First-principles data

| Formula | Space group | Method | Remark | Result |
|---|---|---|---|---|
| PdZrHf | P4/mmm | r²SCAN | - | elastic constant (C11) 224 GPa; elastic constant (C12) 88.7 GPa; elastic constant (C13) 113 GPa; elastic constant (C33) 162 GPa; elastic constant (C44) 68.7 GPa; elastic constant (C66) 53.8 GPa |
| Rh3Ti2 | I4/mmm | r²SCAN | - | wavelength (dip in reflectance) 660 nm; reflectance (dip in reflectance) 47 % |
| C12H11CdN5O6 | P-1 | r2SCAN+rVV10 | - | field gradient Vzz (Cd) -6.23 ×10²¹ V/m²; field gradient's asymmetry (Cd) 0.22 |
| Zn5IrRh2 | I4/mmm | r²SCAN | - | shear modulus 72.6 GPa; Young's modulus 193 GPa; Poisson ratio 0.33; density 11.2 g/cm³; hydrostatic bulk modulus 185 GPa; universal anisotropy index 1.8 |
| Mg2Ir2Ga | Immm | r²SCAN | metallic, and in good metals electrons carry most of the heat | bulk over shear modulus 2.42; longitudinal sound speed 4.48 km/s; transverse sound speed 2.31 km/s; mean sound speed 2.59 km/s; Debye temperature 301 K; minimum lattice thermal conductivity 0.77 W/(m K) |
| Bi2SeO10Te2 | C2/c | r²SCAN | - | field gradient Vzz (Bi) -34.2 ×10²¹ V/m²; field gradient's asymmetry (Bi) 0.40; quadrupole coupling size (Bi) 349 MHz; highest NQR line (Bi) 57.5 MHz; field gradient Vzz (Te) -49.4 ×10²¹ V/m²; field gradient's asymmetry (Te) 0.17 |
| TiMnCoRh | F-43m | r²SCAN | - | formation energy -0.5 eV per atom |
| OsHo2Ge2 | C2/m | HSE06 | 4f levels left out | calculated band gap 0.0 eV |